Simulation summary

Within LDA, aluminum is found to have a bulk elastic modulus of 81 GPa. Experimentally, it has a bulk modulus of 70 GPa. Within PET-OMAD-S (machine-learned potential), AlCu6Pb (No. 25) is found to have a bulk elastic modulus of 111 GPa. Within r²SCAN, CdTe (P6222) is found to have a bulk elastic modulus of 43 GPa. Measurements on CdTe (cubic ZnS type, F-43m) find a bulk modulus of 42 GPa (mean cation polyhedral modulus, equals crystal's by symmetry). Sc2SnO5 (Cmcm) was studied in SevenNet-0 (machine-learned potential), where its bulk elastic modulus equals 148 GPa. B2 W0.5Mo0.5 (No. 221) was studied in r²SCAN, where its bulk elastic modulus equals 298 GPa. Within LDA, CuO2Pb (No. 99) is found to have a bulk elastic modulus of 62 GPa. HfVO4 (P21/c) was studied in PET-OMat-S (machine-learned potential), where its bulk elastic modulus equals 211 GPa. Within MACE-MPA-0 (machine-learned potential), Cu5O4Tl3 (No. 5) is found to have a bulk elastic modulus of 29 GPa. Within r²SCAN, cesium (No. 229) is found to have a bulk elastic modulus of 2 GPa. When it is measured, the bulk modulus is 2 GPa (298 K, isothermal). NiAu7 (Fm-3m) was studied in EAM (force field), where its bulk elastic modulus equals 169 GPa. Within LDA, zinc blende silicon carbide is found to have a bulk elastic modulus of 229 GPa. Experimentally, it has a bulk modulus of 224 GPa (β (cubic)). Within MACE-MPA-0 (machine-learned potential), Mg2CdHg3O6 (R3) is found to have a bulk elastic modulus of 84 GPa. Within PET-OMat-S (machine-learned potential), In4GaAlSb6 (Pm) is found to have a bulk elastic modulus of 38 GPa. Within PET-OMat-S (machine-learned potential), F6MnW (No. 148) is found to have a bulk elastic modulus of 12 GPa. Within GGA-PBEsol, BeInN (No. 14) is found to have a bulk elastic modulus of 82 GPa. lithium barium fluoride (No. 221) was studied in PBE+D3, where its bulk elastic modulus equals 71 GPa. When LiBaF3 (Pm-3m) is measured, the bulk modulus is 74.24 GPa (cubic, 293 K, adiabatic, from single-crystal elastic constants, ultrasonic pulse).